First-principles data

[transition-state theory on rev-vdW-DF2//r²SCAN+rVV10] clean (100) surface of TiN, bis(1-dimethylamino-2-propoxo)copper adsorbed on a full inhibitor layer of aniline (bound by aniline → C6H6N* + ½ H2; 4.5 per nm²), 1.78 nm² surface unit cell, gas-phase pressure of 10 Pa (remark: not checked against measurements; its electronic state is in doubt; with estimated vibrations): log10 θ_eq of the intact molecule at 250 °C, neglecting reactions = -10.0
[transition-state theory on rev-vdW-DF2//r²SCAN+rVV10] amorphous HfO₂ with 6.7×10¹⁴ OH/cm², reaction MoO2Cl2 → MoO2Cl* + Cl* at a full inhibitor layer of 3-hexyne (bound by hexyne + H* → C6H11*; 2.5 per nm²), less one molecule per cell,, 1.19 nm² surface unit cell, gas-phase pressure of 10 Pa (remark: not checked against measurements; from a constrained structure, not a true saddle; in the adsorbed product the ligand only bridges to the surface; no saddle was found; one patch of a glass that a learned potential made; the product can fall back, so it assumes a further step that takes 1 s; with estimated vibrations): log₁₀ of the net reaction rate per surface site (s⁻¹) at 250 °C, side reactions ignored = -1.6, log₁₀ of the net reaction rate per surface site (s⁻¹) at 400 °C, side reactions ignored = -4.3, log₁₀ of the net reaction rate per surface site (s⁻¹) at 550 °C, side reactions ignored = -6.0
[transition-state theory on rev-vdW-DF2//r²SCAN+rVV10] bare ruthenium(0001), tetraisopropoxohafnium adsorbed on a full inhibitor layer of (dimethylamino)trimethylsilane (bound by SiMe3(NMe2) → SiC5H14N* + ½ H2; 1.9 per nm²), supercell area of 1.57 nm² (remark: not checked against measurements; with estimated vibrations): base-10 logarithm of the rate constant for desorption of the intact molecule in s⁻¹ at 150 °C = 12.3
[r²SCAN+rVV10] methylated amorphous SiO2 (a model of SiOCH), with 2.8 Si-CH3 and 1.4 OH per nm², reaction O-[C3H9Si]* + Cu(hfac)2 → O-Cu(hfac)* + [C3H9Si]hfac (Cu(hfac)2 = bis(hexafluoroacetylacetonato)copper) at a full inhibitor layer of (dimethylamino)trimethylsilane (bound by SiMe3(NMe2) + H* → SiC3H9* + C2H7N; 0.7 per nm²), 1.45 nm² cell (remark: not checked against measurements; an unconfirmed saddle; one patch of a glass that a learned potential made; the slab may have a lower form): transition-state energy relative to the separated reactants = 0.94 eV
[transition-state theory on r²SCAN+rVV10] bare copper(111), HfCl4 adsorbed on a full inhibitor layer of phenol (bound by phenol → C6H5O* + ½ H2; 4.7 per nm²), less one molecule per cell,, 1.48 nm² surface unit cell, gas-phase pressure of 10 Pa (remark: not checked against measurements; the inhibitors move aside, over an unknown barrier; with estimated vibrations): log10 θ_eq of the intact molecule at 250 °C, neglecting reactions = -4.0
[optB88-vdW//r²SCAN+rVV10] bare tungsten(110), MoCl5 adsorbed on a full inhibitor layer of FC6H4NH2 (bound by FC6H4NH2 → C6H5NF* + ½ H2; 2.7 per nm²), supercell area of 1.48 nm² (remark: not checked against measurements; it binds more strongly between the inhibitors; the adsorbed precursor is ionized, so this holds only at about one per cell): energy change on adsorption of the intact molecule (negative if bound) = -1.66 eV
[r²SCAN+rVV10] amorphous Si₃N₄ surface with 4.3 F atoms and 4.3 NH groups per nm², reaction N-H* + Mo(PhEt)2 → N-Mo(PhEt)(PhEt·H)* (Mo(PhEt)2 = bis(ethylbenzene)molybdenum), supercell area of 1.16 nm² (remark: not checked against measurements; a structure isn't fully relaxed; its edge-sharing tetrahedra may be unusually reactive; one patch of a glass that a learned potential made; the slab has a lower form): E(adsorbed products) − E(separated reactants) = 0.17 eV